First-principles data

Task: estimate the RPBE ΔSCF on r²SCAN+rVV10 geometries result for an N atom (in C4H12N2Ti; bonded to 2 C and Ti, and to W of the surface) of the adsorbed product of the step Ti(NMe2)3* → Ti(NMe2)2* + NMe2* (earlier: Ti(NMe2)4 dissociates at its bond to NMe2) on bare (110)-oriented tungsten surface (coverage 0.88 per nm²) (remark: its lab check passed, but had no case like this; the product may have lower forms).
Answer: N 1s core-level binding energy (CLBE, Fermi-level reference, aligned to one measured peak) 398.51 eV

Task: estimate the PBEsol ΔSCF on r²SCAN+rVV10 geometries result for a surface N atom (bonded to 2 H and Si, and to Ga of the adsorbate; donating an H bond to N; 0.1 Å below the adsorbate-free surface's top heavy atom) beside intact adsorbed GaEt3 on Si(100)-(2×1):H,NH₂ with one of each on every dimer and all NH₂ along the same edge of the row (coverage 0.85 per nm²) (remark: its lab check passed, but had no case like this).
Answer: BE(N 1s) relative to E_vac of the surface prior to adsorption (single-line experimental calibration) 402.89 eV

Task: estimate the r²SCAN ΔSCF on r²SCAN+rVV10 geometries result for a surface N atom (bonded to H and 3 Ti, and to Al of the adsorbate; donating an H bond to N; 0.2 Å above the adsorbate-free surface's top heavy atom) beside intact adsorbed AlMe3 on TiN(111), with a full layer of NH in the places of the next N (coverage 1.08 per nm²) (remark: its lab check passed, but had no case like this; an idealized termination).
Answer: N 1s core-level binding energy (CLBE, Fermi-level reference, aligned to one measured peak) 396.95 eV, XPS chemical shift of N 1s from the substrate component -0.27 eV, initial-state term of ΔEB(N 1s) relative to the substrate line -0.84 eV and N 1s XPS shift due to final-state effects, measured from the substrate's own peak 0.57 eV

Task: estimate the r²SCAN ΔSCF on r²SCAN+rVV10 geometries result for an N atom (bonded to 2 C and Si, and to Ga of the surface) of intact adsorbed SiMe3(NMe2) on bare (010)-oriented β-Ga₂O₃ surface (coverage 0.73 per nm²) (remark: its lab check passed, but had no case like this; the surface is metastable, as it has a lower form).
Answer: BE(N 1s) relative to E_vac of the surface prior to adsorption (single-line experimental calibration) 405.59 eV

Task: estimate the PBEsol ΔSCF on r²SCAN+rVV10 geometries result for an N atom (bonded to 3 Pt of the surface) of adsorbed atomic N on bare (111)-oriented platinum surface (coverage 0.94 per nm²).
Answer: N 1s core-level binding energy (CLBE, Fermi-level reference, aligned to one measured peak) 397.74 eV

Task: estimate the PBEsol ΔSCF on r²SCAN+rVV10 geometries result for an N atom (in C16H40N4Ta, which has no bond to the surface; bonded to H, 2 C and Ta) of reacted Ta(NtBu)(NEt2)3 (turned into C16H40N4Ta (with H from the slab, with no bond to the surface)) on 1 ML H(fcc)/Ru(0001) (coverage 0.63 per nm²) (remark: its lab check passed, but had no case like this; other products may be lower; the hole is probably overscreened in this small cell).
Answer: N 1s core-level binding energy (CLBE, Fermi-level reference, aligned to one measured peak) 400.77 eV

Task: estimate the r²SCAN ΔSCF on r²SCAN+rVV10 geometries result for an N atom (in C4H12NSi; bonded to 2 C and Si, and to Al of the surface) of the adsorbed product of the step O-H* + SiH2(NEt2)2 → O-SiH2(NEt2)* + HNEt2 on chlorinated α-Al₂O₃(0001) surface with 5.1 nm⁻² terminal Cl and 5.1 nm⁻² bridging OH (coverage 0.73 per nm²) (remark: its lab check passed, but had no case like this; the product may have lower forms).
Answer: BE(N 1s) relative to E_vac of the surface prior to adsorption (single-line experimental calibration) 405.30 eV

Task: estimate the PBEsol ΔSCF on r²SCAN+rVV10 geometries result for a surface N atom (bonded to 3 Si; 2.0 Å below the adsorbate-free surface's top heavy atom; one of 2 alike) beside reacted AlMe3 (split into CH3Al (on N) and 2 × CH3 (on Si)) on bare β-Si3N4(10-10) (coverage 0.76 per nm²) (remark: its lab check passed, but had no case like this; other products may be lower).
Answer: BE(N 1s) relative to E_vac of the surface prior to adsorption (single-line experimental calibration) 403.51 eV and XPS chemical shift of N 1s from the substrate component -0.15 eV

Task: estimate the r²SCAN ΔSCF on r²SCAN+rVV10 geometries result for an N atom (in C4H13N2Si; bonded to 2 C and Si; one of 2 alike) of the adsorbed product of the step Ge-H* + SiH(NMe2)3 → Ge-SiH(NMe2)2* + HNMe2 on dimerized Ge(100) (2×1) with a monolayer of H, one on each dimer atom (coverage 0.78 per nm²) (remark: its lab check passed, but had no case like this; the product may have lower forms).
Answer: BE(N 1s) relative to E_vac of the surface prior to adsorption (single-line experimental calibration) 402.88 eV

Task: estimate the HSE06 ΔSCF on r²SCAN+rVV10 geometries result for a surface N atom (bonded to 3 H and Ga; donating an H bond to Br, donating an H bond to N; 0.1 Å above the adsorbate-free surface's top heavy atom) beside reacted HBr (split into Br (with no bond to the surface) and H (on N)) on GaN(101̄0) surface with every topmost Ga capped by one NH₂ and every topmost N by one H (coverage 1.01 per nm²) (remark: its lab check passed, but had no case like this; other products may be lower).
Answer: BE(N 1s) relative to E_vac of the surface prior to adsorption (single-line experimental calibration) 404.21 eV and XPS chemical shift of N 1s from the substrate component 3.03 eV

Task: estimate the HSE06 ΔSCF on r²SCAN+rVV10 geometries result for an N atom (bonded to 2 C and Hf; one of 2 alike) of intact adsorbed Hf(NMe2)4 on hydroxylated monoclinic HfO2(001), with 7.6 bridging OH per nm² (coverage 0.95 per nm²) (remark: its lab check passed, but had no case like this; at best metastable, as a reacted form is lower).
Answer: BE(N 1s) relative to E_vac of the surface prior to adsorption (single-line experimental calibration) 402.72 eV

Q: What does r²SCAN ΔSCF on r²SCAN+rVV10 geometries give for an N atom (bonded to 2 C and Hf, and to Cu of the surface; one of 3 alike) of intact adsorbed HfCp(NMe2)3 on bare Cu(100) (coverage 0.99 per nm²) (remark: its lab check passed, but had no case like this)?
A: The N 1s core-level binding energy (CLBE, Fermi-level reference, aligned to one measured peak) is 398.78 eV.

Q: What does HSE06 ΔSCF on r²SCAN+rVV10 geometries give for an N atom (in C8H23N4Ta; bonded to 2 C and Ta) of the adsorbed product of the step O-Ta(NMe2)4* + H → O-Ta(NMe2)3(NMeCH2)* + H2 (earlier: Ta(NMe2)5 binds at O-H and loses NMe2 as HNMe2) on α-cristobalite SiO2(101) with 4.9 single silanols per nm² (coverage 0.61 per nm²) (remark: its lab check passed, but had no case like this; the product may have lower forms)?
A: The BE(N 1s) relative to E_vac of the surface prior to adsorption (single-line experimental calibration) is 403.94 eV.

Task: estimate the r²SCAN ΔSCF result for an N atom (bonded to 6 Ta at 2.18 to 2.29 Å; 3.2 Å from the defect's centre; 4.4 Å into the electrode from the electrode's outer plane) at an N vacancy (4.4 Å into the electrode from the electrode's outer plane) in a stack of amorphous Al2O3 between TaN(001) electrodes with 4.8 more O per nm² (remark: atoms' shifts narrowly missed their lab check; one small model of the interface; the stack has a lower, rebuilt form).
Answer: N 1s core-electron binding energy (CEBE) from the Fermi level, with one-line calibration to experiment 397.77 eV and N 1s XPS chemical shift from the mean line of the electrode interior in the defect-free stack -0.38 eV

Task: estimate the HSE06 ΔSCF on r²SCAN+rVV10 geometries result for an N atom (bonded to 2 H and C, and to Si of the surface; donating 2 H bonds to Cl) of intact adsorbed aniline on Cl/Si₀.₅Ge₀.₅(100)-(2×1) with two Cl per dimer, one on each atom (coverage 0.82 per nm²) (remark: one random arrangement of the alloy).
Answer: BE(N 1s) relative to E_vac of the surface prior to adsorption (single-line experimental calibration) 406.27 eV

Task: estimate the PBEsol ΔSCF on r²SCAN+rVV10 geometries result for an N atom (bonded to 3 Si, and to Ti of the surface) of intact adsorbed trisilylamine on hydroxylated anatase TiO₂(001) at a terminal OH coverage of 4.7 nm⁻² (coverage 0.78 per nm²) (remark: its lab check passed, but had no case like this; the real surface's full reconstruction is left out).
Answer: BE(N 1s) relative to E_vac of the surface prior to adsorption (single-line experimental calibration) 403.19 eV

Q: What does PBEsol ΔSCF on r²SCAN+rVV10 geometries give for a surface N atom (bonded to 3 Al, and to W of the adsorbate; 0.1 Å above the adsorbate-free surface's top heavy atom; one of 2 alike) beside reacted W(NtBu)2(NMe2)2 (split into C10H24N3W (on Al and N) and C2H6N (on Al)) on bare, unpassivated (101̄0) AlN (coverage 0.59 per nm²) (remark: its lab check passed, but had no case like this; other products may be lower)?
A: The BE(N 1s) relative to E_vac of the surface prior to adsorption (single-line experimental calibration) is 401.55 eV and the XPS chemical shift of N 1s from the substrate component is 0.20 eV.

Q: What does r²SCAN ΔSCF give for an N atom (bonded to 5 Ti at 2.07 to 2.14 Å; in the electrode's outer plane) in a stack of TiN(001)/a-Ta₂O₅/TiN(001) MIM structure (remark: atoms' shifts narrowly missed their lab check; one small model of the interface)?
A: The N 1s core-electron binding energy (CEBE) from the Fermi level, with one-line calibration to experiment is 396.60 eV and the ΔEB(N 1s) relative to the mean line inside the electrode is -0.56 eV.

Task: estimate the r²SCAN ΔSCF on r²SCAN+rVV10 geometries result for an N atom (in C2H6N; bonded to 2 C, and to Si of the surface) of reacted Sn(NMe2)4 (split into C6H18N3Sn (on Ni and Si) and C2H6N (on Si)) on bare Pnma-NiSi(010) (shortest cell edge along b) (coverage 0.44 per nm²) (remark: its lab check passed, but had no case like this; the thin slab distorts; the surface is metastable, as it has a lower form; other products may be lower).
Answer: N 1s core-level binding energy (CLBE, Fermi-level reference, aligned to one measured peak) 398.25 eV

Task: estimate the HSE06 ΔSCF on r²SCAN+rVV10 geometries result for an N atom (in C6H18N3Sn; bonded to 2 C and Sn) of the adsorbed product of the step O-H* + Sn(NMe2)4 → O-Sn(NMe2)3* + HNMe2 on hydroxylated (111)-oriented slab of bixbyite In₂O₃ with 3.4 bridged OH groups per nm² (coverage 0.56 per nm²) (remark: its lab check passed, but had no case like this; the product may have lower forms).
Answer: BE(N 1s) relative to E_vac of the surface prior to adsorption (single-line experimental calibration) 402.96 eV